DFT results

Task: estimate the DFT-r2SCAN result for Mn15Co4Ga (P4/mmm, no. 123).
Answer: density 7.07 g/cm³, energy above competing phases 82 meV/atom, cohesive energy 3.60 eV/atom and states at Fermi level 0.76 per eV per atom